DFT results

1. CuPdBr6 (C2/m): r²SCAN+rVV10 shifted to the HSE06 gap refractive index at long wavelengths 2.97, electronic permittivity 8.84, refractive index at 589 nm 3.83, birefringence at long wavelengths 0.854, birefringence at 589 nm 2.144, onset of direct absorption at 1 per μm 1.54 eV
2. vanadium tetrachloride (VCl$_4$) (P-1): r²SCAN+U+rVV10 shifted to the HSE06 gap refractive index at long wavelengths 1.89, electronic permittivity 3.56, refractive index at 589 nm 2.03, birefringence at long wavelengths 0.016, birefringence at 589 nm 0.089, onset of direct absorption at 1 per μm 2.21 eV
3. lacroixite (NaAl(PO$_4$)F): r²SCAN shifted to the HSE06 gap refractive index at long wavelengths 1.56, electronic permittivity 2.44, refractive index at 589 nm 1.57, birefringence at long wavelengths 0.011, birefringence at 589 nm 0.011, Abbe number 99
4. W$_2$OF$_8$ (P2/c): r²SCAN+U+rVV10 shifted to the HSE06 gap refractive index at long wavelengths 1.88, electronic permittivity 3.54, refractive index at 589 nm 2.22, birefringence at long wavelengths 0.481, birefringence at 589 nm 1.103, onset of direct absorption at 1 per μm 2.08 eV
5. GaPoCl (Pnnm): r²SCAN+rVV10 shifted to the HSE06 gap refractive index at long wavelengths 2.62, electronic permittivity 6.87, refractive index at 589 nm 2.95, birefringence at long wavelengths 0.371, birefringence at 589 nm 0.704, onset of direct absorption at 1 per μm 2.25 eV
6. ScIn$_2$VO$_6$ (R3): r²SCAN+U shifted to the HSE06 gap refractive index at long wavelengths 2.06, electronic permittivity 4.23, refractive index at 589 nm 2.11, birefringence at long wavelengths 0.062, birefringence at 589 nm 0.070, onset of direct absorption at 1 per μm 2.89 eV
7. C7H9N2O4P (P-1): r²SCAN+rVV10 shifted to the HSE06 gap refractive index at long wavelengths 1.71, electronic permittivity 2.94, refractive index at 589 nm 1.75, birefringence at long wavelengths 0.385, birefringence at 589 nm 0.434, Abbe number 25
8. RbGe2N3 (Cmc21): r²SCAN shifted to the HSE06 gap refractive index at long wavelengths 2.17, electronic permittivity 4.73, refractive index at 589 nm 2.24, birefringence at long wavelengths 0.098, birefringence at 589 nm 0.109, Abbe number 23